DFT results

## Cu3Sn (0001) surface (P63/mmc, No. 194), 6.3 Å film
BLYP results
remark: doubtful: it includes the strain energy of another functional's geometry
surface energy: 0.28 J/m²

## Nb2CN (10-10) surface (R-3m, No. 166), 3.6 Å film
PBE results
remark: doubtful: it includes the strain energy of another functional's geometry
surface energy: 2.33 J/m²

## hexagonal close-packed Li (0001) surface, 5.1 Å film
PBE results
surface energy: 0.51 J/m²

## Pb3Si2C (100) surface (I-4m2, No. 119), 6.2 Å film
MACE-MPA-0 (machine-learned potential) results
surface energy: 0.22 J/m²